HSE06+rVV10 on r²SCAN+rVV10 geometries gives one Sn atom on unsupported monolayer h-BN with a four-atom pore (one N and its three neighbours missing) (remark: the same calculation in r2SCAN+rVV10 missed its lab check) a −ΔE_ads at the most stable site, relative to the free atom of 7.25 eV and a relative energy of the deepest site (zero: adatom on pristine sheet) of -6.72 eV.

r²SCAN+rVV10 gives single K atom on freestanding monolayer 1H-WS2 with a V_W defect (remark: this method missed its lab check) a −ΔE_ads at the most stable site, relative to the free atom of 3.40 eV, an energy at the penetration transition state, referenced to the free atom of -0.33 eV, an energy of the K atom at its global minimum site, bulk K as reference of -2.48 eV, an E_f of the penetration transition state (μ_K = bulk K) of 0.59 eV, a relative energy of the deepest site (zero: adatom on pristine sheet) of -1.92 eV and a relative energy of the pass-through transition state (zero: adatom on pristine sheet) of 1.15 eV.

r²SCAN+rVV10 predicts that one Sb atom on a free-standing octahedral (1T) TiS2 monolayer missing one S atom from the upper face and a nearest S atom from the lower face (remark: this method missed its lab check; includes a lasting relaxation of the sheet; the empty opening is metastable) has a −ΔE_ads at the most stable site, relative to the free atom of 2.31 eV, an energy at the penetration transition state, referenced to the free atom of -1.22 eV, an energy of the Sb atom at its global minimum site, bulk Sb as reference of 0.48 eV, an E_f of the penetration transition state (μ_Sb = bulk Sb) of 1.57 eV, a relative energy of the deepest site (zero: adatom on pristine sheet) of -0.78 eV and a relative energy of the pass-through transition state (zero: adatom on pristine sheet) of 0.31 eV.

RPBE on rescaled r²SCAN geometries gives the Rh-O pair (Rh on Cu's site and interstitial O) in Cu (Fm-3m) (108-site supercell, 4.06 Å apart, sharing 1 host neighbour, O beside 6 Cu) (remark: not checked against measurements) a binding energy (positive for attraction) of 0.001 eV.

RPBE on r²SCAN+rVV10 geometries predicts that a lone Mg atom on free-standing defective graphene with a two-atom vacancy (remark: the same calculation in r2SCAN+rVV10 missed its lab check) has a −ΔE_ads at the most stable site, relative to the free atom of 0.47 eV, an energy at the penetration transition state, referenced to the free atom of -0.15 eV, a relative energy of the deepest site (zero: adatom on pristine sheet) of -0.52 eV and a relative energy of the pass-through transition state (zero: adatom on pristine sheet) of -0.20 eV.

RPBE on rescaled r²SCAN geometries gives the N-O pair (interstitial N and O off-centre on a vacant Ir site) in Ir (Fm-3m) (108-site supercell, 3.11 Å apart, sharing no host neighbours, N beside 4 Ir, O beside 3 Ir) (remark: not checked against measurements; may include binding to the vacancy beside O; the interaction reaches far, so further shells and periodic images may matter) a binding energy (positive for attraction) of 0.349 eV.

r²SCAN+rVV10 on rev-vdW-DF2 geometries predicts that V adatom on free-standing 1H-TaS2 monolayer with a Ta monovacancy (remark: this method missed its lab check; noisy, as this method makes the sheet falsely magnetic) has a −ΔE_ads at the most stable site, relative to the free atom of 10.46 eV and a relative energy of the deepest site (zero: adatom on pristine sheet) of -5.92 eV.

HSE06+rVV10 on r²SCAN+rVV10 geometries gives isolated Fe atom on a suspended pristine 1T-SnS2 monolayer (remark: the same calculation in r2SCAN+rVV10 missed its lab check) a −ΔE_ads at the most stable site, relative to the free atom of 2.98 eV and an energy at the penetration transition state, referenced to the free atom of -0.52 eV.

RPBE on rescaled r²SCAN geometries predicts that the N-S pair, with N interstitial and S substituting off-center for Al, in aluminum (Al) (Fm-3m, cubic) (periodic simulation cell of 108 sites) (remark: not checked against measurements; takes r2SCAN's k-mesh correction, which is too large for this functional; may include binding to the vacancy beside S) has an Eb of the most stable configuration found (Eb > 0 for attraction) of 0.386 eV.

RPBE on r²SCAN+rVV10 geometries gives an Ag adatom on a free-standing 1H-MoS2 monolayer with a single top-side S vacancy, biaxially stretched by 4% (remark: the same calculation in r2SCAN+rVV10 missed its lab check) a −ΔE_ads at the most stable site, relative to the free atom of 1.87 eV, an energy at the penetration transition state, referenced to the free atom of 2.32 eV, a relative energy of the deepest site (zero: adatom on pristine sheet) of -1.78 eV and a relative energy of the pass-through transition state (zero: adatom on pristine sheet) of 2.41 eV.

r²SCAN+rVV10 predicts that one Co atom on free-standing pristine monolayer 1T-HfS2 (remark: this method missed its lab check) has a −ΔE_ads at the most stable site, relative to the free atom of 3.54 eV, an energy at the penetration transition state, referenced to the free atom of -1.12 eV, an energy of the Co atom at its global minimum site, bulk Co as reference of 1.35 eV and an E_f of the penetration transition state (μ_Co = bulk Co) of 3.77 eV.

RPBE on r²SCAN+rVV10 geometries predicts that one Au atom on free-standing monolayer h-BN with a divacancy (remark: the same calculation in r2SCAN+rVV10 missed its lab check) has a −ΔE_ads at the most stable site, relative to the free atom of 4.51 eV, an energy at the penetration transition state, referenced to the free atom of -4.29 eV, a relative energy of the deepest site (zero: adatom on pristine sheet) of -4.70 eV and a relative energy of the pass-through transition state (zero: adatom on pristine sheet) of -4.48 eV.

RPBE on r²SCAN+rVV10 geometries predicts that one Cr atom on unsupported monolayer h-BN with a four-atom pore (one N and its three neighbours missing) (remark: the same calculation in r2SCAN+rVV10 missed its lab check) has a −ΔE_ads at the most stable site, relative to the free atom of 6.24 eV and a relative energy of the deepest site (zero: adatom on pristine sheet) of -6.37 eV.

RPBE on rev-vdW-DF2 geometries predicts that single Cr atom on suspended single-layer 1H-TaS2 with one V_S in the top face (remark: the same calculation in r2SCAN+rVV10 missed its lab check) has a −ΔE_ads at the most stable site, relative to the free atom of 2.49 eV, an energy at the penetration transition state, referenced to the free atom of -0.25 eV, a relative energy of the deepest site (zero: adatom on pristine sheet) of 0.39 eV and a relative energy of the pass-through transition state (zero: adatom on pristine sheet) of 2.63 eV.

r²SCAN+rVV10 gives one Rh atom on a free-standing octahedral (1T) TiS2 monolayer missing one S atom from the upper face and a nearest S atom from the lower face (remark: this method missed its lab check; includes a lasting relaxation of the sheet; the empty opening is metastable) a −ΔE_ads at the most stable site, relative to the free atom of 5.08 eV, an energy at the penetration transition state, referenced to the free atom of -4.35 eV, an energy of the Rh atom at its global minimum site, bulk Rh as reference of 0.71 eV, an E_f of the penetration transition state (μ_Rh = bulk Rh) of 1.44 eV, a relative energy of the deepest site (zero: adatom on pristine sheet) of -0.47 eV and a relative energy of the pass-through transition state (zero: adatom on pristine sheet) of 0.25 eV.

rev-vdW-DF2 on r²SCAN+rVV10 geometries gives one In atom on free-standing monolayer 1H-MoS2 with a 21.8° tilt boundary of pentagons and heptagons, with S-S bonds (remark: the same calculation in r2SCAN+rVV10 missed its lab check) a −ΔE_ads at the most stable site, relative to the free atom of 2.34 eV, an energy at the penetration transition state, referenced to the free atom of -0.11 eV, a relative energy of the deepest site (zero: adatom on pristine sheet) of -1.07 eV and a relative energy of the pass-through transition state (zero: adatom on pristine sheet) of 1.16 eV.